Relaxed structures from a DFT study of these cases:
- bulk wurtzite AlN; stress-free
- bulk CsCl-type RhAl; stress-free
- a shorted capacitor of wurtzite AlN (0001) between RhAl(110) electrodes; 8 cation planes thick, CsCl-type RhAl strained to fit the film, abrupt single-domain model

They can include metastable forms, forms that only their symmetry keeps from distorting, and reference structures, such as a clean host or a free molecule. Many lattices were held, and may come from another functional. Learned potentials proposed many of the starting structures, and made any amorphous part.

A periodic stack of film and electrode (110 Al, 79 N and 30 Rh atoms), relaxed in r2SCAN+rVV10 with its third lattice vector free:
219
Lattice="0 5.3705 0 -15.5034 0 0 0.7667 1.3917 30.5529" pbc="T T T"
Al -15.492 0.108 0.033
Al -4.56 2.648 0.083
Al -3.087 5.367 0.066
N -7.707 2.66 1.838
N -13.938 2.725 1.892
N -10.834 2.693 1.891
N -1.495 2.715 1.907
N -12.364 5.386 1.864
N -9.267 5.374 1.889
N -6.173 5.353 1.899
N 0.022 5.408 1.914
N -4.602 2.682 1.962
N -3.059 5.385 1.958
Al -9.261 3.57 2.442
Al -13.91 0.925 2.461
Al -10.82 0.902 2.466
Al -7.716 0.889 2.473
Al -4.626 0.885 2.51
Al -1.518 0.931 2.512
Al -12.374 3.603 2.467
Al -6.175 3.566 2.48
Al -3.051 3.591 2.514
Al 0.034 3.617 2.504
N -13.915 0.915 4.367
N -10.819 0.904 4.367
N -7.719 0.901 4.372
N -4.624 0.896 4.403
N -1.514 0.917 4.404
N -12.37 3.597 4.369
N -9.263 3.583 4.353
N -6.176 3.582 4.38
N -3.062 3.589 4.407
N 0.036 3.604 4.396
Al -10.818 2.696 4.946
Al -9.271 5.373 4.947
Al -13.915 2.702 4.964
Al -7.722 2.688 4.962
Al -4.62 2.692 4.969
Al -1.511 2.704 4.987
Al -12.369 5.385 4.958
Al -6.175 5.371 4.969
Al -3.066 5.383 4.978
Al 0.04 5.394 4.973
N -10.819 2.696 6.85
N -9.27 5.377 6.849
N -13.918 2.698 6.863
N -7.721 2.693 6.86
N -4.618 2.697 6.868
N -1.513 2.7 6.88
N -12.37 5.383 6.857
N -6.171 5.378 6.867
N -3.065 5.384 6.875
N 0.038 5.387 6.871
Al -10.818 0.906 7.435
Al -7.721 0.902 7.441
Al -4.618 0.906 7.449
Al -12.368 3.592 7.442
Al -9.27 3.589 7.439
Al -6.169 3.588 7.447
Al -13.917 0.91 7.451
Al -1.514 0.908 7.457
Al -3.068 3.593 7.454
Al 0.038 3.596 7.454
N -13.918 0.908 9.35
N -10.818 0.904 9.336
N -7.719 0.905 9.34
N -4.616 0.908 9.349
N -12.369 3.59 9.342
N -9.269 3.591 9.339
N -6.167 3.59 9.344
N -1.515 0.907 9.354
N -3.067 3.594 9.353
N 0.036 3.593 9.353
Al -13.92 2.697 9.938
Al -10.82 2.693 9.92
Al -7.717 2.696 9.921
Al -4.616 2.698 9.936
Al -1.517 2.698 9.936
Al -12.367 5.381 9.927
Al -9.269 5.382 9.922
Al -6.166 5.381 9.925
Al -3.066 5.383 9.94
Al 0.034 5.384 9.938
N -13.922 2.696 11.84
N -10.82 2.692 11.819
N -7.717 2.699 11.819
N -4.619 2.701 11.835
N -1.519 2.697 11.833
N -12.366 5.38 11.825
N -9.267 5.383 11.822
N -6.168 5.386 11.82
N -3.067 5.385 11.841
N 0.033 5.385 11.836
Al -13.916 0.9 12.419
Al -10.819 0.905 12.405
Al -7.713 0.91 12.397
Al -4.621 0.91 12.417
Al -1.515 0.912 12.429
Al -12.366 3.59 12.41
Al -9.269 3.59 12.389
Al -6.169 3.6 12.41
Al -3.066 3.593 12.425
Al 0.025 3.595 12.42
N -13.903 0.895 14.32
N -10.809 0.901 14.311
N -7.712 0.918 14.299
N -4.633 0.915 14.315
N -1.516 0.913 14.331
N -12.359 3.585 14.306
N -9.273 3.586 14.286
N -6.181 3.61 14.307
N -3.068 3.593 14.326
N 0.019 3.599 14.317
Al -13.928 2.702 14.868
Al -10.812 2.687 14.897
Al -7.722 2.707 14.887
Al -4.634 2.709 14.894
Al -1.519 2.698 14.936
Al -12.347 5.367 14.91
Al -9.255 5.375 14.85
Al -6.174 5.391 14.925
Al -3.08 5.392 14.9
Al 0.038 5.387 14.92
N -13.94 2.705 16.739
N -10.782 2.722 16.789
N -7.785 2.703 16.78
N -4.663 2.736 16.781
N -12.318 5.349 16.821
N -6.238 5.41 16.837
N -3.117 5.394 16.787
N 0.058 5.408 16.824
N -1.525 2.696 16.863
Al -7.9 0.88 17.333
Al -9.272 3.776 17.324
Al -13.858 0.942 17.367
Al -4.654 0.959 17.448
Al -12.397 3.515 17.406
Al -3.1 3.605 17.384
Al -1.546 0.866 17.469
Al -6.22 3.589 17.474
Al 0.049 3.616 17.484
Al -10.977 1.035 17.688
Rh -9.373 5.431 19.467
Rh -12.283 1.861 19.772
Al -6.832 0.92 19.935
Rh -4.306 1.808 19.864
Al -9.509 2.734 19.912
Al -1.764 2.681 19.906
Rh -14.79 3.628 19.93
Rh -6.862 3.562 19.929
Rh -1.834 5.376 19.879
Al -12.233 4.535 19.951
Al -4.399 4.529 19.954
Al -14.817 6.272 19.98
Al -10.829 6.3 21.743
Al -8.283 4.548 21.81
Rh -8.286 1.803 21.886
Al -13.442 2.702 21.899
Al -5.613 2.708 21.882
Rh -10.836 3.634 21.852
Al -0.553 4.501 21.89
Al -3.084 6.289 21.886
Rh -0.519 1.806 21.985
Rh -3.085 3.601 21.958
Rh -13.42 5.411 21.957
Rh -5.672 5.417 21.976
Rh -12.087 1.814 23.892
Rh -4.384 1.825 23.924
Al -9.563 2.729 23.914
Rh -14.742 3.593 23.916
Rh -6.966 3.63 23.88
Al -12.1 4.497 23.937
Rh -9.586 5.415 23.867
Rh -1.799 5.388 23.938
Al -6.99 6.35 23.947
Al -1.809 2.689 23.99
Al -4.373 4.526 23.974
Al -14.722 6.247 23.984
Al -13.437 2.7 25.84
Al -8.261 4.532 25.834
Rh -8.318 1.858 25.929
Al -5.636 2.784 25.936
Rh -3.098 3.617 25.902
Rh -13.36 5.35 25.95
Rh -0.52 1.683 26
Rh -10.828 3.62 25.962
Al -0.542 4.418 25.983
Rh -5.683 5.535 25.972
Al -10.827 6.307 26.032
Al -3.1 6.301 25.967
Rh -6.955 3.735 27.729
Rh -14.713 3.431 27.784
Rh -12.436 1.967 27.866
Rh -4.182 2.048 27.919
Rh -2.012 5.212 27.924
Rh -9.223 5.282 27.891
Al -9.772 2.551 28.073
Al -11.847 4.721 28.069
Al -4.642 4.79 28.136
Al -14.732 5.875 28.052
Al -6.949 6.641 28.072
Al -1.562 2.519 28.169
N -6.94 2.162 29.865
N -14.712 5.107 29.908
N -13.162 2.343 30.019
N -10.016 2.313 29.954
N -0.819 2.358 29.984
N -5.314 4.914 29.962
N -11.636 4.971 29.951
N -8.506 4.951 30.015
N -3.847 2.278 30.072
N -2.298 4.997 30.074
Al -11.608 1.421 30.496
Al -6.93 4.018 30.462
Al -13.19 4.129 30.543
Al -10.061 4.093 30.544
Al -0.738 4.157 30.544
Al -8.51 6.73 30.548
Al -5.361 6.718 30.546
